PBEsol predicts that La3Au3SbP2H3 (R3) (remark: doubtful: the gap is so narrow that the bands may be inverted) has an electron effective mass m* of 0.13 m₀. HSE06 gives trigonal NaInS₂ (sodium indium sulfide) (P3̄m1, #164) an electron effective mass m* of 0.21 m₀. BLYP predicts that orthorhombic In₂H₂I₃Br (Fmm2, #42) has an electron effective mass m* of 0.28 m₀. TASK gives cubic PbHg₃Te₄ (lead mercury telluride) (P4̄3m, #215) an electron effective mass m* of 0.24 m₀.